DFT results

Formula & System & Functional & Remark & Rh 3d5/2 core-level binding energy (CLBE, Fermi-level reference, aligned to one measured peak) [eV] & E$_B$(Rh 3d5/2) − E$_B$(substrate Rh 3d5/2) [eV] & Initial-state contribution to the Rh 3d5/2 core-level shift relative to the substrate peak [eV] & Core-hole screening contribution to the Rh 3d5/2 BE shift relative to the substrate signal [eV] \\
\hline
adsorbate-free Rh (111) facet & surface Rh atom (bonded to 9 Rh, and to C of the adsorbate; 0.1 Å above the adsorbate-free surface's top heavy atom) beside reacted RuCp2 (split into C5H5Ru (on Rh) and C5H5 (on Rh)), θ = 1.01 nm⁻² & r²SCAN ΔSCF on r²SCAN+rVV10 geometries & its lab check passed, but had no case like this; other products may be lower & 307.06 & -0.16 & -0.37 & 0.21 \\